Computed values

orthorhombic LiLaSn2 intermetallic (Cmcm), (100) surface plane, 11.3 Å thin film / HSE03 / calculated Eg: 0.00 eV
CdAc2O4 (Fmmm) / HSE06 / calculated Eg: 2.08 eV
tetragonal TaPd intermetallic (P4/nmm), (100) surface plane, 8.2 Å thin film / r2SCAN+SOC / calculated Eg: 0.00 eV
hexagonal LaRuZn intermetallic (P-62m), (10-10) surface plane, 18.0 Å thin film / HSE06 / calculated Eg: 0.00 eV